DFT results

Experimentally, ZrTiO4 (Pbcn) has a formation enthalpy of -2024.1 kJ/mol (298 K). vdW-DF-cx gives ZrTiO4 (space group Pmmm, No. 47) (remark: doubtful: it includes the strain energy of another functional's geometry) an E_f of -3.3 eV per atom. DFT (PBEsol) gives the (111) surface of NbCd3 (space group Pm-3m, No. 221) (7.3 Å film) a surface energy σ of 1.5 J m⁻². DFT (PBE) predicts that the (010) surface of TiPtSi2 (space group Pmc2_1, No. 26) (14.0 Å film) has a surface energy σ of 1.3 J m⁻². r2SCAN meta-GGA gives the Sn_Mn defect in MnAlO3 (space group P-1, No. 2) (1 in 6) a unit-cell parameter a of 4.856 Å, a lattice parameter b of 4.953 Å, a c-axis length of 5.241 Å, a mean dopant-site bond length (CN = 5) of 2.048 Å and a change in average atomic volume of 2.524 %. DFT (PBE) gives the (11-20) surface of rhombohedral CsGeBr3 (space group R3m) (8.0 Å film) a surface energy σ of 0.0 J m⁻². r2SCAN meta-GGA predicts that SbPbAsO6 (space group P312, No. 149) has a calculated E_g of 2.7 eV. revPBE+D3 predicts that GeSi2N4 (space group P2_1/m, No. 11) (remark: doubtful: it includes the strain energy of another functional's geometry) has an E_f of -0.8 eV per atom. PET-OMat-S+D3(BJ) (machine-learned potential) gives CdZn2Se3 (space group P3m1, No. 156) a mean atomic volume of 25 Å³ per atom. DFT (PBEsol) predicts that the (110) surface of MnFe2Ni3 (space group Pmmm, No. 47) (4.0 Å film) has a surface energy σ of 2.4 J m⁻². r2SCAN+rVV10 predicts that the (100) surface of Pb2SnSe3 (space group I4/mmm, No. 139) (4.3 Å film) has a VBM depth below vacuum of 4.9 eV. PET-OMat-S (machine-learned potential) predicts that Zn2AlCr3S8 (space group R-3m, No. 166) has a Voigt–Reuss–Hill shear modulus of 38.66 GPa, a Hill-averaged Young's modulus of 100.8 GPa, a maximum zone-centre vibrational frequency of the computational cell of 389.6 1/cm, a formation energy referenced to the I41/amd phases of ZnCr2S4 and ZnAl2S4 of -0.305 meV per atom, a Poisson's ratio ν_H in the Hill approximation of 0.304 and a longitudinal acoustic velocity (polycrystalline average) of 6.062 km/s. r2SCAN+rVV10 predicts that a sheet of SnF4 (space group I4/mmm) (2 layers) has an electron affinity of 6.7 eV. DFT (PBE) gives the Ge_Ga defect (site 2 of 3) in Ga5AlAs6 (space group P2, No. 3) (1 in 10) a unit-cell parameter a of 5.797 Å, a lattice parameter b of 5.796 Å, a c-axis length of 9.128 Å, a mean dopant-site bond length (CN = 4) of 2.535 Å and a change in average atomic volume of 1.409 %. GFN1-xTB (tight binding) gives Ge5Si9 (space group C2, No. 5) a Voigt–Reuss–Hill shear modulus of 41.79 GPa, a Hill-averaged Young's modulus of 106.7 GPa, a Poisson's ratio ν_H in the Hill approximation of 0.277 and a H_V (empirical estimate) of 6.311 GPa. DFT (PBEsol) gives TiCrO4 (space group Pmn2_1, No. 31) a magnetization M of 0.3 μ_B/atom. HSE06@PBE predicts that the neutral V_Zr defect in HfZrO4 (space group P-4m2, No. 115) (24-atom cell) has a calculated largest spacing between adjacent energy levels near the Fermi level of 3.455 eV, a calculated gap between the highest occupied and lowest unoccupied levels of 1.541 eV, a total magnetic moment per cell of 4 μB and a maximum atom-resolved spin moment of 0.416 μB.